Simulation summary

| compound | symmetry | system | method | remark | result |
|---|---|---|---|---|---|
| InS | P63/mmc | - | optB86b-vdW | - | magnetic moment per atom 0.0 μB/atom |
| Zn16Si16Sb31N | C2, monoclinic | - | HSEsol | - | calculated E_g 0.6 eV |
| Mg7Al22O40 | Cm, monoclinic | (001) facet | r2SCAN meta-GGA | may be polar | surface energy σ 2.9 J/m² |
| LiCa26O27 | Fm-3m, cubic | - | r2SCAN meta-GGA | - | G 74 GPa; elastic modulus 183 GPa |
| anti-K2NiF4-type Ca4Bi2O | - | substitutional silver on the calcium site | a hydrogen-like model (on r²SCAN+rVV10's band mass) | a hydrogen-like estimate | acceptor charge transition level referenced to the VBM 0.01 eV; deepest defect level measured from the nearest band edge 0.01 eV |
| Hf3CN2 | Immm | - | r2SCAN meta-GGA | - | G 191 GPa; elastic modulus 463 GPa |
| PaB12 | Fm-3m, cubic | - | r2SCAN meta-GGA | - | bulk modulus K 247 GPa |
| CdSnSbAs | Cc, monoclinic | - | r²SCAN+rVV10 | - | lowest antisite pair formation energy 0.06 eV |
| tetragonal yttrium oxyfluoride | P4/nmm, tetragonal | substitutional strontium on the yttrium site | the study of a defect (r²SCAN, along one configuration coordinate) | - | full width at half maximum of the defect emission at 300 K 0.78 eV; Huang-Rhys factor of the defect 32.7 |
| Zn8Se7S | F-43m, cubic | - | r²SCAN+rVV10 | - | bulk modulus K 69 GPa |
| RbAg3Al2 | P6/mmm, hexagonal | - | r2SCAN meta-GGA | - | G 22 GPa; elastic modulus 58 GPa |
| Pd9Tl2Sb | I4mm, tetragonal | (116) facet | r2SCAN meta-GGA | - | adsorption energy E_ads of H at the r2SCAN level -0.60 eV; adsorption energy E_ads of S at the r2SCAN level -1.212 eV; E_ads(H) − E_ads(S) (r2SCAN) 0.61 eV |
| Mg2CdSe3 | Cmc21, orthorhombic | - | G0W0 with spin-orbit coupling | - | calculated E_g 3.5 eV |
| CaIr2P2 | P3221 | temperature: 300 | Boltzmann equation in PET-OMAD, on a structure that the potential relaxed and DFT didn't | - | mean lattice thermal conductivity κ_L at 300 K (BTE, machine learning potential) 1.58 W/mK; largest eigenvalue of the κ_l tensor at 300 K (MLIP + BTE) 2.57 W/mK; MLIP-BTE phonon thermal conductivity at 300 K, minimised over all directions 1.09 W/mK; lattice thermal conductivity anisotropy ratio κ_max/κ_min at 300 K (BTE, machine-learned potential) 2.36; Tr(κ_L)/3 of the isotope-pure crystal at 300 K from the phonon Boltzmann equation with an ML interatomic potential 1.60 W/mK; average phonon linewidth-to-frequency ratio at 300 K from the Boltzmann transport equation with a machine-learned interatomic potential 1.66 % |
| Cu4Zn3Ga2 | R-3m | (11-20) surface | r2SCAN meta-GGA | - | work function 4.7 eV |
| MgSb2 | Immm, orthorhombic | - | r²SCAN+rVV10 | - | theoretical density 5.73 g/cm3; E_hull (compound itself excluded from the hull) 140 meV per atom; cohesion energy 2.60 eV atom⁻¹; total density of states (TDOS) at E_F 0.37 per eV per atom |